1. single PtS2 sheet on a polar monolayer Ga2Te3 substrate of the α-In2Se3 structure type, √3×√3 polar layer rotated 30° and strained to the 2×2 PtS2 lattice, octahedrally coordinated side toward the overlayer, polarization away from it: rev-vdW-DF2 (remark: not checked against measurements; rough, as the gap is nearly or fully closed; sensitive to the choice of valence shells) interlayer binding energy 15.70 meV/Å², interlayer spacing between the facing atomic planes 3.310 Å
2. a 5-layer stack of InSe in AbbA BccB CaaC AbbA CaaC stacking, sites lettered from the bottom, anions in capitals: optB86b-vdW (remark: not checked against measurements; sensitive to the choice of valence shells) interlayer binding energy (per interface) 18.84 meV/Å²
3. 6-layer WS2 stacked AbA BcB CaC BcB CaC AbA from bottom to top, stacking notation starts at the bottom, capitals mark anions: rev-vdW-DF2 (remark: not checked against measurements; this method probably binds layers somewhat too strongly) interlayer binding energy (per interface) 22.58 meV/Å²
4. stack of two antiparallel HfS2 monolayers slipping from the AbC AcB to the AbC BaC stacking sequence, stacking notation starts at the bottom, capitals mark anions: rev-vdW-DF2 (remark: not checked against measurements; this method probably binds layers somewhat too strongly) interlayer binding energy 17.81 meV/Å², sliding barrier 11.74 meV per unit cell, sliding barrier per area 1.036 meV/Å²
5. 5-layer stack of BN in Ab Ca Ab Ba Ab stacking, stacking notation starts at the bottom, capitals mark anions: optB86b-vdW (remark: not checked against measurements; this method probably binds layers somewhat too strongly) interlayer binding energy (per interface) 25.45 meV/Å²
6. a stack of WS2, MoS2 and WS2 (bottom to top) in AbA BaB AbA stacking, sites lettered from the bottom, anions in capitals, strained to a common lattice: optB86b-vdW (remark: not checked against measurements; this method probably binds layers somewhat too strongly) interlayer binding energy (per interface) 25.35 meV/Å²
7. AbA/CaC/AcA polytype of 3-layer WSe2, stacking notation starts at the bottom, capitals mark anions: optB86b-vdW (remark: not checked against measurements; sensitive to the choice of valence shells) interlayer binding energy (per interface) 25.04 meV/Å²
8. an antiparallel bilayer of MgBr2 on HfSe2 sliding from AbC AcB to AbC BaC stacking, sites lettered from the bottom, anions in capitals, strained to a common lattice: LDA (remark: not checked against measurements; the LDA lacks long-range dispersion) interlayer binding energy (in AbC AcB stacking) 9.00 meV/Å²